Simulation summary

| formula | space group | system | method | remark | result |
|---|---|---|---|---|---|
| Ni2Si | Pnma | Co2Si-type structure, axes b < a < c, in shear on (010) along [100], other stresses relaxed | r²SCAN | - | volume strain ε$_V$ under 1.4% applied shear strain 0.0 %; volume strain ε$_V$ under 3.5% applied shear strain 0.0 %; volume strain ε$_V$ under 7% applied shear strain 0.1 %; volume strain ε$_V$ under 10.5% applied shear strain 0.3 %; volume strain ε$_V$ under 11.4% applied shear strain 0.3 %; volume strain ε$_V$ under 12.2% applied shear strain 0.4 % |
| Al4Sb3As | P-43m | O on Sb's site, an ordered alloy, in the growth that favours it most, with chemical potentials relative to the elements of -5.61 eV for O and -0.48 eV for Sb | r²SCAN+rVV10 with HSE06 band edges | not checked against measurements | formation energy in the +1 charge state with the Fermi level at the valence band maximum 2.73 eV; formation energy in the 0 charge state with the Fermi level at the valence band maximum 3.46 eV; formation energy in the -1 charge state with the Fermi level at the valence band maximum 3.98 eV; ΔH$_f$ (E$_F$ = E$_{VBM}$ + E$_g$/2) 3.26 eV |
| SiO$_2$ film on the Si(110) substrate | - | added F atom (bonded to 1 Si at 1.57 Å; 4.8 Å into the amorphous SiO2 from the interface) at a Si dangling bond (backed by three O) with added F (charge 0; 4.6 Å into the amorphous SiO2 from the interface) in a stack | HSE06 ΔSCF | atoms' shifts narrowly missed their lab check; one small model of the interface | F 1s peak position in binding energy (zero at the Si VBM, one-point experimental calibration) 686.08 eV |
| bare Pd(111) slab | - | Hf atom (bonded to 4 N, and to 2 Pd of the surface) of intact adsorbed Hf(NMe2)4, adsorption density 0.95 nm⁻² | r²SCAN ΔSCF on r²SCAN+rVV10 geometries | its lab check passed, but had no case like this; its calibration, in a metal, may not carry over; less sure for a transition metal in a compound | Hf 4f7/2 BE (vs. E$_F$, one-point calibration to experiment) 15.17 eV |
| CHNH$_2$* dissociating to CNH$_2$* + H* on Al/Cu-terminated θ-CuAl$_2$(101) | - | - | harmonic transition-state theory on RPBE//rev-vdW-DF2 | - | base-10 logarithm of the forward reaction rate constant in s⁻¹ at 200 °C 3.7; base-10 logarithm of the forward reaction rate constant in s⁻¹ at 300 °C 5.5; base-10 logarithm of the forward reaction rate constant in s⁻¹ at 400 °C 6.8; log10 of the reverse reaction rate per site in s⁻¹ at unit coverages and 300 °C 10.4 |
| amorphous In-Zn mixed oxide with a molar In-to-Zn ratio of 1:5 | - | Zn atom (bonded to 4 O at 1.93 to 2.05 Å), sample 5, generated by quenching, no defect introduced | r²SCAN | such values missed their lab check; a learned potential made the glass | ⁶⁷Zn quadrupolar coupling constant C_Q 13.1 MHz; electric-field-gradient (EFG) asymmetry η 0.61 |
| amorphous Ga-Zn mixed oxide with a molar Ga-to-Zn ratio of 1:5 | - | Ga atom (neighbours O at 1.82, 1.83, 1.87 and 1.90 Å; nearest metal Zn at 2.83 Å; 4.61 Å from the defect) at an O vacancy holding one H (charge 0; as H on metal; the missing O was bonded to 4 Zn; nearest metals Zn at 1.9 Å, Zn at 1.9 Å, Zn at 2.2 Å, Zn at 2.7 Å and Zn at 2.9 Å) | LAK on r²SCAN geometries | a learned potential made the glass; it may ionize in a larger cell; this form is never the stable one in HSE06 | N$_s$↑ − N$_s$↓ in the atom's PAW sphere 0.002 electrons; l = 1 projected spin population in the atom's PAW augmentation sphere 0.002 electrons; on-site d spin population (PAW sphere) 0.000 electrons |
| gaseous InCl(NMe2) | - | name: chloro(dimethylamido)indium | binary-encounter-Bethe (BEB) theory on Hartree-Fock orbitals with an ωB97M-V threshold | this method missed its lab check | maximum total EI cross section 15.0 Å² |
| amorphous mixed oxide of indium, gallium and zinc in the atomic proportions 3:1:2 | - | O atom (of a hydroxyl; neighbours Ga at 1.90 Å (which has 4 O), Zn at 2.20 Å (4 O), In at 2.34 Å (6 O); H at 0.979 Å; 0.98 Å from the defect) at two interstitial H from a split H2 (charge 0; as one H on metal and a hydroxyl; the metals nearest to either H are Zn at 1.6 Å, Zn at 1.9 Å, Ga at 2.3 Å, Zn at 2.5 Å and In at 2.7 Å) | r²SCAN ΔSCF | a learned potential made the glass; includes a lasting rearrangement of the glass | O 1s core-level binding energy shift relative to the O average in the defect-free film 2.44 eV |
| the gas-phase reaction Cr(CO)5(NMe3) → Cr(CO)4(NMe3) + CO | - | - | a collision-limit estimate on r²SCAN-D4//PBE0-D3(BJ) | not checked against measurements | upper-limit estimate of log10(k$_∞$ / s⁻¹) at T = 200 °C 0.5; upper-limit estimate of log10(k$_∞$ / s⁻¹) at T = 300 °C 3.5; upper-limit estimate of log10(k$_∞$ / s⁻¹) at T = 400 °C 5.6 |
| amorphous In-Ga mixed oxide with a molar In-to-Ga ratio of 3:1 | - | O atom (bonded to 3 In and 1 Ga; 2.71 Å from the defect) at an O vacancy holding two H (charge 0; as two H on metals; the missing O was bonded to 3 In and 1 Ga; nearest metals In at 2.1 Å, Ga at 2.2 Å, In at 2.3 Å, In at 2.4 Å and In at 3.3 Å) | HSE06 on r²SCAN geometries | such values missed their lab check; a learned potential made the glass | nuclear quadrupole coupling constant C_Q of ¹⁷O 1.91 MHz |
| polar o-ZrO$_2$ with 12.5% of the cations replaced by Ti | - | polar-phase (001) in-plane lattice, ε$_∥$ = +2%, this phase in its lowest-energy epitaxial orientation, single quasirandom Zr$_{28}$Ti$_4$O$_{64}$ supercell | GGA-PBEsol | not checked against measurements | shortest edge length of the pseudo-cubic unit cell 4.968 Å; intermediate-length cell edge in the pseudocubic setting 5.107 Å; largest pseudocubic lattice parameter 5.346 Å |
| zinc-blende-type AlN alloyed with Sr and Ge at cation fractions of 4.17% and 4.17%, respectively | - | unstressed, disorder represented by a single Al$_{44}$Sr$_2$Ge$_2$N$_{48}$ quasirandom cell | HSE06 on r²SCAN+rVV10 geometries | this method missed its lab check | computed energy gap (counting any defect levels) 3.02 eV |
| individual Ge atom on the (100) surface of Fe | - | - | RPBE | not checked against measurements | adatom adsorption energy, E$_{ads}$ = E(slab+atom) − E(slab) − E(atom) -4.448 eV |
| amorphous mixed oxide of indium, gallium and zinc in the atomic proportions 1:3:6 | - | Zn atom (bonded to 4 O; 2.94 Å from the defect) at an O vacancy with one H 2.9 Å away (charge -1; as H on metal; the missing O was bonded to 1 Ga and 3 Zn; the metals nearest to the vacant site are Zn at 1.7 Å, Ga at 1.7 Å, Zn at 1.7 Å, Zn at 2.6 Å and Zn at 2.9 Å) | HSE06 on r²SCAN geometries | such values missed their lab check; a learned potential made the glass; metals trap two of the electrons, and in HSE06 such forms are almost never as stable as charge +1 | ⁶⁷Zn quadrupolar coupling constant C_Q 26.2 MHz |
| fluorinated rutile SnO$_2$(110) (9.3 F/nm²) | - | reaction Sn* + 4 F* + 3 C2H6(g) → Sn vacancy + SnF(C2H5)3(g) + 3 HF(g) at a top Sn atom (originally bonded to 5 O and 1 F), 1.29 nm² surface cell | r²SCAN+rVV10 | this method missed its lab check on which materials etch; sensitive to the slab's thickness | energy of the overall reaction per atom removed 8.19 eV |
| 4H-SiC | P63mc | Ti on Si's site next to interstitial H, on the quasi-cubic site of Si, net spin 1 μB at charge 0 and 0 μB at charge -1, in a metastable form at charge 0 | HSE | one charge is never the lowest (negative U); such values missed their lab check | photoluminescence linewidth at 0 K for recombination of a conduction-band electron with the defect in charge state 0 0.43 eV |
| amorphous-phase HfAl$_2$O$_5$ | - | reaction Al-O + HCl → Al-Cl + H-O of one molecule with one Al-O bond, site-averaged over 3 representative bonds | r²SCAN+rVV10 | this method missed its lab check on reaction energies; a learned potential made the glass; the search is unsure in glasses with a metal; many such bonds gave no path; at some sites the attacked bond doesn't fully break; at some sites it includes a lasting rearrangement of the glass | overall reaction energy from the free gas molecule and guest-free glass to the product (negative if downhill) 1.92 eV |
| amorphous-phase Si$_2$N$_2$O | - | reaction Si-N + H2S → Si-SH + H-N of one molecule with one Si-N bond, lowest of all such bonds tested | PBE0-D3(BJ) on r²SCAN+rVV10 geometries | barely checked against measurements; a learned potential made the glass; probably about 0.2 eV too low, to judge by coupled cluster on molecules; the attacked bond doesn't fully break | E$_{TS}$ (vs. free gas + empty glass) 1.01 eV |
| the reaction CH2CHCH2* → CH2CCH2* + H* on Si-terminated NiSi2(111) precovered with 15.6 Ni per nm² | - | 1.15 nm² cell | rev-vdW-DF2 | not checked against measurements | surface reaction energy ΔE, each adsorbate in its own cell 0.89 eV |
| NH$_2$* on F-precovered Ir(211), 12.8 F nm⁻² | - | surface cell area 1.09 nm² | r²SCAN+rVV10//rev-vdW-DF2 | the same calculation in rev-vdW-DF2 missed its lab check on clean surfaces; the layer rearranges into a higher form than its reference, and a lower one may exist | formation energy referenced to gas-phase NH$_3$ and H$_2$ -1.07 eV; adsorption energy penalty vs. the clean surface (positive = weaker binding) 0.36 eV |
| amorphous-phase GeSe | - | one Ar atom, at one cell's bottleneck, in a ring of 10 Ge and 6 Se atoms, centred 2.32 Å from the nearest atom of the undisturbed glass, closest contact Ar to Se 2.97 Å, at the transition state | r²SCAN+rVV10 | a learned potential made the glass; the top is approximate, as no saddle converged | net Bader charge of the argon atom -0.06 e; maximum host-atom displacement 0.71 Å; glass strain energy 0.48 eV |
| amorphous In-Ga mixed oxide with a molar In-to-Ga ratio of 1:1 | - | O atom (bonded to 3 In and 1 Ga; 3.18 Å from the defect) at an O vacancy (charge +2; the missing O was bonded to 3 In and 1 Ga; nearest metals In at 2.4 Å, In at 2.5 Å, Ga at 2.7 Å, In at 2.7 Å and Ga at 3.2 Å) | HSE06 on r²SCAN geometries | such values missed their lab check; a learned potential made the glass; the structure isn't a minimum in HSE06 | nuclear quadrupole coupling constant C_Q of ¹⁷O 3.07 MHz |
| transition state in the aqueous oxidation of the Si-Si bond of Si(SiH3)(OH)2-SiH3 (a cluster model of silicon) by ClO⁻ | - | 3 further explicit waters, etchant at 1 mol/L, one-step oxidation; at this point: 2 Si-O bonds form, Si-Si breaks and O-Cl breaks | ωB97M-V/SMD//B3LYP-D4 | - | Wiberg bond order between the central Si and the leaving Si 0.93; intrinsic atomic orbital partial charge on the central silicon atom 1.07 e; partial charge on the leaving silicon from intrinsic atomic orbital analysis 0.35 e; Wiberg bond index (WBI) for the incipient Si–O bond 0.18 |
| zincblende GaAs | - | point defect Hg$_\text{Ga}$, charge -1, atom: Ga with 4 As at 2.41 to 2.46 Å, 4.0 Å from the defect | HSE06 ΔSCF on r²SCAN geometries | such values missed their lab check, which had only other elements; one k-point can split like atoms by about 0.3 eV | ΔE$_B$(Ga 2p) relative to the perfect crystal -0.29 eV |
| wurtzite AlN | - | point defect Cr$_\text{Al}$, defect charge -1, spin moment 4 μ$_B$, concentration 1·10²⁰ cm⁻³, neglecting scattering by free electrons and holes | HSE06 (partly with r²SCAN force constants) + T-matrix and Boltzmann transport | the same calculation in r2SCAN missed its lab check on dopants that give free carriers; the defect's scattering is probably a little low; leaves out scattering by the defect's spin or reorientation | average phonon-defect scattering rate at 2 THz 1.5 ns⁻¹; average phonon-defect scattering rate at 3 THz 18 ns⁻¹; average phonon-defect scattering rate at 4 THz 330 ns⁻¹; average phonon-defect scattering rate at 6 THz 110 ns⁻¹; average phonon-defect scattering rate at 8 THz 93 ns⁻¹; average phonon-defect scattering rate at 12 THz 110 ns⁻¹ |
| cubic diamond (C) | - | Al$_\text{C}$-Mg$_\text{C}$ associate, charge +1, spin 1, about C3v symmetry, nucleus: C with 4 C at 1.51 to 1.55 Å, 1.51 Å from the atom with the most spin, mean of 6 alike | r²SCAN on HSE06 geometries | - | Voronoi atomic spin population ρ 0.011 electrons |
| amorphous mixed oxide of indium, gallium and zinc in the atomic proportions 3:2:1 | - | O atom (bonded to 2 In and 1 Ga; 2.88 Å from the defect) at an O vacancy holding one H (charge +1; as H on metal; the missing O was bonded to 2 In and 1 Ga; nearest metals Ga at 1.8 Å, In at 2.2 Å, In at 2.3 Å, In at 3.6 Å and Ga at 3.7 Å) | r²SCAN | not checked against measurements; a learned potential made the glass; without the cell's charged background, about 0.2 eV higher per unit of positive charge; with the core hole its sign may differ | initial-state O 1s core-level binding energy shift relative to the O average in the defect-free film -0.47 eV; initial-state ΔBE(O 1s) vs. the same atom without the defect 0.33 eV |
| Si(001)-(2×1) surface terminated with hydrogen except at the reaction site | - | band of the antisymmetric deformation of SiH3 bonded to Si (2 modes per cell) at the reacting site after the step SiH3Cl(g) → SiH3* + Cl* (at the two atoms of one dimer (bare Si and bare Si)), cell area 2.4 nm² | rev-vdW-DF2 | the product may have lower forms | ω$_{harm}$ (intensity-weighted mean) 904 cm⁻¹ |
| Cl-for-Ti substitutional defect at the coincidence heterointerface between C54 TiSi$_2$(001) and N-terminated wurtzite AlN(000-1) | - | replacing Ti at a distance of 1.1 Å from the interface plane, one solute per 0.79 nm², 4:9 surface-cell ratio, relative rotation 0.1°, AlN under 2.5% and 1.9% strain, lattice constants a < b < c | r²SCAN | not checked against measurements; an idealized interface, with no sites tried inside the AlN; the solute relaxes over 1 Å off that site | impurity segregation energy with respect to a substitutional lattice site in bulk TiSi$_2$ (negative if bound) -3.04 eV |
| amorphous mixed oxide of indium, gallium and zinc in the atomic proportions 1:4:1 | - | O atom (bonded to 1 In, 1 Ga and 1 Zn; 2.69 Å from the defect) at interstitial H (charge -1; as H on metal; nearest metals Ga at 1.8 Å, In at 1.9 Å, Ga at 2.8 Å, Ga at 3.0 Å and Zn at 3.2 Å) | r²SCAN | not checked against measurements; a learned potential made the glass; usually not the lowest form at this charge; without the cell's charged background, about 0.2 eV higher per unit of positive charge; with the core hole its sign may differ | initial-state O 1s core-level binding energy shift relative to the O average in the defect-free film -0.62 eV; initial-state ΔBE(O 1s) vs. the same atom without the defect -0.19 eV |
| ZrC | Fm-3m | in tension along [110], other stresses relaxed | r²SCAN | - | Zr-C bond length (most elongated bond of this type) under a tensile strain of 0% 2.356 Å; Zr-C bond length (most elongated bond of this type) under a tensile strain of 1% 2.365 Å; Zr-C bond length (most elongated bond of this type) under a tensile strain of 2.5% 2.379 Å; Zr-C bond length (most elongated bond of this type) under a tensile strain of 5% 2.405 Å; Zr-C bond length (most elongated bond of this type) under a tensile strain of 7.5% 2.431 Å; Zr-C bond length (most elongated bond of this type) under a tensile strain of 10% 2.458 Å |